DFT results

| Formula | System | Functional | Remark | Stable defect charge at EF − EV = 0, with EV that of a-Hf0.5Zr0.5O2 [e] | Equilibrium defect charge in the n-type limit, EF = EC of amorphous Hf0.5Zr0.5O2 [e] |
|---|---|---|---|---|---|
| near-interfacial V_O in an amorphous Hf0.5Zr0.5O2/SiO2 bilayer, both layers amorphous | 3.1 Å from interface 1 in a-SiO2, coordinated by 2 Si | DFT-r2SCAN | one site in one model; shallow levels aren't counted | 2 | 0.00 |